{"compound": "B diffusion along the Σ19 (116)[1-10] symmetric tilt grain boundary in bcc W", "method": "RPBE", "remark": "the same calculation in r2SCAN missed its lab check", "relative energy of substitutional B, referenced to the most stable B state there [eV]": 1.01, "interstitial B energy relative to the most stable B site there [eV]": 0.00}
{"compound": "boron diffusion along the (11-23)[1-100] symmetric tilt grain boundary in hexagonal close-packed ruthenium", "method": "RPBE", "remark": "the same calculation in r2SCAN missed its lab check", "relative energy of substitutional B, referenced to the most stable B state there [eV]": 1.30, "interstitial B energy relative to the most stable B site there [eV]": 0.00}
{"compound": "B diffusion along the coincidence interface of Ru(0001) with Si-terminated 3C-SiC(111)", "system": "matched at 4:3 surface cells, rotated by 30°, SiC strained by 1.4% and 1.4%", "method": "DFT-r2SCAN", "remark": "this method missed its lab check; an idealized interface", "relative energy of substitutional B, referenced to the most stable B state there [eV]": 1.46, "interstitial B energy relative to the most stable B site there [eV]": 0.00}